r2SCAN meta-GGA predicts that a Zn atom (bonded to 3 O at 1.87 to 1.96 Å) in gallium zinc oxide (amorphous, 1 Ga per 2 Zn) (quenched sample no. 5, free of defects) (remark: such values missed their lab check; a learned potential made the glass) has a ⁶⁷Zn NMR quadrupolar coupling parameter C_Q of 48.3 MHz and a quadrupolar asymmetry parameter ηQ of 0.49.

HSE06 on r²SCAN geometries gives a Zn atom (bonded to 4 O; 2.49 Å from the defect) at interstitial H (charge +1; as a hydroxyl; nearest metals Zn at 2.2 Å, Zn at 2.4 Å, Zn at 2.4 Å, Zn at 2.5 Å and Zn at 3.2 Å) in amorphous In-Ga-Zn-O (In:Ga:Zn = 2:1:3) (remark: such values missed their lab check; a learned potential made the glass; includes a lasting rearrangement of the glass) a ⁶⁷Zn NMR quadrupolar coupling parameter C_Q of -19.1 MHz.

HSE06 on r²SCAN geometries gives a Zn atom (bonded to 4 O; 3.76 Å from the defect) at interstitial H (charge +1; as a hydroxyl; nearest metals Zn at 2.5 Å, Ga at 2.5 Å, Zn at 2.5 Å, In at 2.7 Å and In at 2.7 Å) in amorphous In-Ga-Zn-O (In:Ga:Zn = 2:1:2) (remark: such values missed their lab check; a learned potential made the glass; includes a lasting rearrangement of the glass) a ⁶⁷Zn NMR quadrupolar coupling parameter C_Q of 13.0 MHz.

r2SCAN meta-GGA gives a Zn atom (bonded to 4 O; 3.91 Å from the defect) at an O vacancy (charge +2; the missing O was bonded to 1 In and 2 Zn; nearest metals Zn at 1.9 Å, Zn at 2.2 Å, Zn at 2.6 Å, In at 3.0 Å and In at 3.4 Å) in amorphous In-Ga-Zn-O (In:Ga:Zn = 1:1:4) (remark: such values missed their lab check; a learned potential made the glass; the sign means little, as η is near 1) a ⁶⁷Zn NMR quadrupolar coupling parameter C_Q of -19.4 MHz and a quadrupolar asymmetry parameter ηQ of 0.91.

r2SCAN meta-GGA predicts that a Zn atom (bonded to 5 O; to 4 O without the defect; 3.67 Å from the defect) at interstitial H (charge -1; as H on metal; nearest metals In at 1.8 Å, Ga at 1.9 Å, In at 2.5 Å, Zn at 2.6 Å and In at 3.2 Å) in amorphous In-Ga-Zn-O (In:Ga:Zn = 2:3:1) (remark: such values missed their lab check; a learned potential made the glass; usually not the lowest form at this charge) has a ⁶⁷Zn NMR quadrupolar coupling parameter C_Q of 19.3 MHz and a quadrupolar asymmetry parameter ηQ of 0.37.

HSE06 on r²SCAN geometries predicts that a Zn atom (bonded to 4 O; 3.33 Å from the defect) at an O vacancy holding one H (charge -1; as H on metal; the missing O was bonded to 3 In and 1 Ga; nearest metals In at 2.0 Å, Ga at 2.1 Å, In at 2.2 Å, In at 2.2 Å and Zn at 3.3 Å) in amorphous In-Ga-Zn-O (In:Ga:Zn = 3:1:2) (remark: such values missed their lab check; a learned potential made the glass; it may ionize in a larger cell; metals trap two of the electrons, and in HSE06 such forms are almost never as stable as charge +1) has a ⁶⁷Zn NMR quadrupolar coupling parameter C_Q of 15.7 MHz.

HSE06 on r²SCAN geometries gives a Zn atom (bonded to 4 O at 1.98 to 2.01 Å) in amorphous In-Ga-Zn-O (In:Ga:Zn = 1:3:6) (quenched sample no. 6, free of defects) (remark: such values missed their lab check; a learned potential made the glass) a ⁶⁷Zn NMR quadrupolar coupling parameter C_Q of 34.9 MHz.

LAK on r²SCAN geometries gives a Zn atom (bonded to 4 O; 3.51 Å from the defect) at an O vacancy (charge 0; the missing O was bonded to 1 In and 3 Zn; nearest metals Zn at 1.5 Å, Zn at 2.0 Å, Zn at 2.4 Å, In at 2.5 Å and Zn at 3.1 Å) in indium zinc oxide (amorphous, 1 In per 5 Zn) (remark: such values missed their lab check; a learned potential made the glass) a ⁶⁷Zn NMR quadrupolar coupling parameter C_Q of -9.3 MHz.

HSE06 on r²SCAN geometries gives a Zn atom (bonded to 4 O; 2.64 Å from the defect) at interstitial H (charge -1; as a hydroxyl; nearest metals Zn at 2.3 Å, Zn at 2.5 Å, Zn at 2.6 Å, Zn at 2.6 Å and Ga at 2.8 Å) in amorphous Ga-Zn oxide (Ga:Zn = 1:1) (remark: such values missed their lab check; a learned potential made the glass; metals trap two of the electrons) a ⁶⁷Zn NMR quadrupolar coupling parameter C_Q of 31.2 MHz.

r2SCAN meta-GGA gives a Zn atom (bonded to 4 O; 3.76 Å from the defect) at an O vacancy with one H 2.3 Å away (charge -1; as H on metal; the missing O was bonded to 1 Ga and 3 Zn; the metals nearest to the vacant site are Zn at 1.3 Å, Ga at 1.5 Å, Zn at 2.0 Å, Zn at 2.4 Å and Zn at 3.5 Å) in amorphous Ga-Zn oxide (Ga:Zn = 1:5) (remark: such values missed their lab check; a learned potential made the glass; metals trap two of the electrons, and in HSE06 such forms are almost never as stable as charge +1) a ⁶⁷Zn NMR quadrupolar coupling parameter C_Q of 26.9 MHz and a quadrupolar asymmetry parameter ηQ of 0.13.

HSE06 on r²SCAN geometries predicts that a Zn atom (bonded to 4 O at 1.90 to 2.00 Å) in amorphous Ga-Zn oxide (Ga:Zn = 2:1) (defect-free, quenched sample 4) (remark: such values missed their lab check; a learned potential made the glass) has a ⁶⁷Zn NMR quadrupolar coupling parameter C_Q of 16.8 MHz.

LAK on r²SCAN geometries gives a Zn atom (with a share of the trapped electrons; neighbours O at 2.01, 2.04 and 2.04 Å; nearest metal Zn at 2.45 Å; 1.74 Å from the defect) at an O vacancy holding one H (charge -1; as H on metal; the missing O was bonded to 4 Zn; nearest metals Zn at 1.7 Å, Zn at 1.7 Å, Zn at 1.9 Å, Zn at 2.3 Å and Zn at 3.2 Å) in indium zinc oxide (amorphous, 1 In per 2 Zn) (remark: such values missed their lab check; a learned potential made the glass; it may ionize in a larger cell; metals trap two of the electrons, and in HSE06 such forms are almost never as stable as charge +1) a ⁶⁷Zn NMR quadrupolar coupling parameter C_Q of -13.0 MHz and a quadrupolar asymmetry parameter ηQ of 0.38.